Computed values

TiSn2SSe5 in P3m1, no. 156, +3% uniaxial deformation along [11-20]; r2SCAN+D3(BJ); E_strained − E_unstrained: 6.831 meV atom⁻¹; longitudinal stress in uniaxial tension (+) or compression (−): 2.983 GPa
SrLaCrO4 in P212121, no. 19; r²SCAN; total magnetic moment per atom: 0.00 μB per atom
CoPtNi6 in P4/mmm, no. 123; WC; total magnetic moment per atom: 0.75 μB per atom
CoFe in P21/m, no. 11; GGA-PBEsol; average DOS within approximately ±0.2 eV of the Fermi level: 0.909 states/eV per atom; spin polarization near E_F: -64.74 %; maximum spin magnetic moment on a single atom: 2.555 Bohr magnetons [measured: CoFe (ordered CsCl type, Pm-3m): ordered moment 3.05 μB (for Fe, approximate)]